formula  system  method  remark  result
an O vacancy near the interface of SiO2 on Si0.75Ge0.25(110) strained to Si  0.1 Å into the Si0.75Ge0.25 from interface 1, total charge 0, reaction: Si-Si + H2O → Si-OH + H-Si  HISS  one path at one site in one model; an end point may not be fully relaxed; not checked against measurements  energy of the initial state relative to the neutral site alone and H2O in the gas 0.10 eV; energy of the transition state relative to the neutral site alone and H2O in the gas 1.74 eV; energy of the final state relative to the neutral site alone and H2O in the gas -0.53 eV
an O vacancy near the interface of amorphous Al2O3 on amorphous SiO2  6.1 Å into the amorphous SiO2 from interface 1, total charge 0, reaction: among the atoms of Si-Si + H2O, a step that breaks O-H and forms Si-H  RPBE  one path at one site in one model; may include a change elsewhere in the stack; the start is hardly a minimum; not checked against measurements  energy of the initial state relative to the neutral site alone and H2O in the gas -0.03 eV